According to GGA-PBEsol, Rb<sub>2</sub>AcYTe<sub>4</sub> (P2/m) has a hole mass (harmonic mean over directions) of 0.386 m_e, a shear modulus (Hill average) of 15.59 GPa, a Young's modulus (Hill average) of 39.28 GPa, a Poisson's ratio (Hill average) of 0.260 and a longitudinal speed of sound in a polycrystal of 3.013 km/s.
At the HSE06+D3 level, Sn<sub>3</sub>S<sub>2</sub>Se<sub>4</sub> (P-3m1) (under biaxial strain of +4.5% in the (0001) plane) shows a strain normal to the (0001) plane of -4.223 %.
According to GGA-PBEsol, TaRu<sub>5</sub>Si<sub>4</sub> (P4/mmm) (under biaxial strain of -1.5% in the (110) plane) has a density of states within about 0.2 eV of the Fermi level of 0.341 states/eV per atom and a mean in-plane stress, positive in tension of -6.612 GPa.
At the r²SCAN level, Ga<sub>4</sub>BSb<sub>5</sub> (R3m) (remark: without LO-TO splitting) shows a top optical phonon of 550 cm-1.
At the evGW0@PBEsol level, Ge2Bi2S5 (P-3m1) shows a computed smallest direct gap of 0.871 eV.
According to PBEsol+SOC, SbCrO3 (R3c) has a largest spin moment on one atom of 2.629 μB and a largest orbital moment on one atom, in size of 0.034 μB.
According to PBEsol+D4, RbMgH<sub>2</sub>F (P4/mmm) (+0.75% uniaxial strain parallel to [110]) has an energy relative to the unstrained cell of 0.199 meV/atom and a uniaxial stress, positive in tension of 0.632 GPa.
According to r²SCAN, Mo3TiV2C6 (P3m1) has an energy of formation of -0.33 eV/atom.